First-principles data

r2SCAN on HSE06 geometries gives the La_Hf–C_O center in m-hafnia (charge -2, spin 1/2, on the O site with 4 Hf at a mean 2.20 Å, about C1 symmetry, nucleus: O with 4 Hf at 2.09 to 2.34 Å, 2.65 Å from the atom with the most spin) a net spin within the atom's Voronoi cell of 0.033 electrons.